First-principles data

LiMg4HgTl4 [P6_3/mmc, #194] / r2SCAN meta-GGA / magnetization M 0.0 Bohr magnetons per atom
LaAc3Fe4O12 [Im-3m, #229] / r2SCAN+U / magnetization M 0.0 Bohr magnetons per atom